* tetragonal TiMo₅Al₂ in P4̄m2: DFT-HSE06 c33 421.4 GPa, c44 95.95 GPa, isotropic Poisson ratio (VRH) 0.277, isotropic aggregate V_P 6.906 km s⁻¹, transverse acoustic velocity v_T in polycrystalline form 3.836 km s⁻¹, Debye temperature from elastic wave velocities 515.3 K
* InTlBr6 in R-3: DFT-PBEsol c33 44.61 GPa, c44 15.15 GPa, isotropic Poisson ratio (VRH) 0.281, isotropic aggregate V_P 2.588 km s⁻¹, transverse acoustic velocity v_T in polycrystalline form 1.429 km s⁻¹, Debye temperature from elastic wave velocities 152.9 K
* tetragonal CS₂ in P4₂/mnm: rev-vdW-DF2 c33 8.95 GPa, c44 3.33 GPa, isotropic Poisson ratio (VRH) 0.356
* rhombohedral La₄Zn₃ in R3̄: DFT-r2SCAN c33 70.41 GPa, c44 12.07 GPa, isotropic Poisson ratio (VRH) 0.352, isotropic aggregate V_P 3.087 km s⁻¹, transverse acoustic velocity v_T in polycrystalline form 1.474 km s⁻¹, Debye temperature from elastic wave velocities 163.8 K
* tetragonal Ni₆CuAgIn₄ in I4/mmm, on the lattice of Ni6CuAgAl4: DFT-PBEsol c33 330.0 GPa, c44 159.1 GPa, isotropic Poisson ratio (VRH) 0.389, isotropic aggregate V_P 6.011 km s⁻¹, transverse acoustic velocity v_T in polycrystalline form 2.561 km s⁻¹, Debye temperature from elastic wave velocities 377.9 K
* rhombohedral Mg₂ZrPbO₆ in R3: DFT-r2SCAN c33 222.2 GPa, c44 80.52 GPa, isotropic Poisson ratio (VRH) 0.273, isotropic aggregate V_P 6.394 km s⁻¹, transverse acoustic velocity v_T in polycrystalline form 3.573 km s⁻¹, Debye temperature from elastic wave velocities 520.8 K
* RuIr2Si2 in P-3m1: DFT-r2SCAN c33 302.8 GPa, c44 134.6 GPa, isotropic Poisson ratio (VRH) 0.313, isotropic aggregate V_P 5.554 km s⁻¹, transverse acoustic velocity v_T in polycrystalline form 2.899 km s⁻¹, Debye temperature from elastic wave velocities 400.8 K
* In3AlP2As2 in P3m1: DFT-r2SCAN c33 138.2 GPa, c44 27.69 GPa, isotropic Poisson ratio (VRH) 0.284, Vickers hardness (empirical model) 5.085 GPa, isotropic aggregate V_P 4.862 km s⁻¹, transverse acoustic velocity v_T in polycrystalline form 2.672 km s⁻¹
* trigonal YHfTaO₆ in P3̄1c: SOGGA11 c33 163.4 GPa, c44 49.67 GPa, isotropic Poisson ratio (VRH) 0.300, isotropic aggregate V_P 5.495 km s⁻¹, transverse acoustic velocity v_T in polycrystalline form 2.939 km s⁻¹, Debye temperature from elastic wave velocities 408.4 K
* tetragonal Hf₂Co₂Cu in P4/mbm, on the lattice of Hf2Co2Au: DFT-PBEsol c33 187.0 GPa, c44 63.88 GPa, isotropic Poisson ratio (VRH) 0.355, isotropic aggregate V_P 4.120 km s⁻¹, transverse acoustic velocity v_T in polycrystalline form 1.955 km s⁻¹, Debye temperature from elastic wave velocities 263.5 K
* NbTaInC in P-3m1: DFT-PBEsol c33 300.3 GPa, c44 118.4 GPa, isotropic Poisson ratio (VRH) 0.247, isotropic aggregate V_P 5.502 km s⁻¹, transverse acoustic velocity v_T in polycrystalline form 3.188 km s⁻¹, Debye temperature from elastic wave velocities 423.6 K
* PtCu6 in R-3: DFT-r2SCAN c33 292.6 GPa, c44 45.81 GPa, isotropic Poisson ratio (VRH) 0.358, isotropic aggregate V_P 4.705 km s⁻¹, transverse acoustic velocity v_T in polycrystalline form 2.214 km s⁻¹, Debye temperature from elastic wave velocities 323.2 K